| Compound | Symmetry | System | Theory | Theoretical bandgap energy [eV] |
|---|---|---|---|---|
| Co2 Ni7 | P-31m, No. 162 | - | PBEsol+DMFT | 0.00 |
| Fe2Pt | I41/amd | (001) surface, 22.6 Å film | r2SCAN | 0.00 |
| Cr2 Fe1 S4 | C2/m, No. 12 | - | SCAN+rVV10 | 0.00 |
| Hg1 Mg1 O2 | C2/c, No. 15 | - | r2SCAN | 2.42 |
| KYTe2 | R-3m | (10-10) surface, 12.8 Å film | LDA | 0.00 |
| MnCo4 | I4/m | (110) surface, 3.9 Å film | HSE06 | 0.00 |
| Au3 Ga1 Sn1(010) | P2<sub>1</sub>/m, No. 11 | 6.3 Å film | HSE06 | 0.00 |
| Co3 Ga1(100) | I4/mmm, No. 139 | 5.4 Å film | HSE06 | 0.00 |